{"compound": "Ti(CH3CH(CH2)O)(CH3CH(CH3)O)3 adsorbed on Si/Ti-terminated C54-TiSi2(131) (axes a < b < c)", "method": "rev-vdW-DF2", "net Bader charge on the adsorbate [e]": -1.46, "work function change on adsorption (one adsorbate per 1.84 nm²) [eV]": -0.91, "highest harmonic wavenumber of the adsorbate [cm-1]": 3021}
{"compound": "atomic H on Si-terminated CoSi2(111) with 8.1 H per nm² preadsorbed", "system": "simulation cell of 1.49 nm² in the surface plane", "method": "rev-vdW-DF2", "remark": "the layer has a lower arrangement that the search missed", "net Bader charge on the adsorbate [e]": -0.42, "work function change on adsorption [eV]": 0.20, "highest harmonic wavenumber of the adsorbate [cm-1]": 1496}
{"compound": "CH2 adsorbate on Ir(111) precovered with ethylcyclopentadienyl at an areal density of 1.9 nm⁻²", "system": "simulation cell of 1.61 nm² in the surface plane", "method": "rev-vdW-DF2", "remark": "an adsorbed state may be short-lived", "net Bader charge on the adsorbate [e]": -0.27, "work function change on adsorption [eV]": -0.03, "highest harmonic wavenumber of the adsorbate [cm-1]": 2951}
{"compound": "CH2 adsorbate on Rh(111) precovered with ethylcyclopentadienyl at an areal density of 1.9 nm⁻²", "system": "simulation cell of 1.57 nm² in the surface plane", "method": "rev-vdW-DF2", "net Bader charge on the adsorbate [e]": -0.33, "work function change on adsorption [eV]": 0.00, "highest harmonic wavenumber of the adsorbate [cm-1]": 2915}
{"compound": "incoming N atom adsorbed on Mo(321) with 12.6 NH per nm² already on the surface", "system": "simulation cell of 1.11 nm² in the surface plane", "method": "rev-vdW-DF2", "net Bader charge on the adsorbate [e]": -1.23, "work function change on adsorption [eV]": 0.19, "highest harmonic wavenumber of the adsorbate [cm-1]": 579}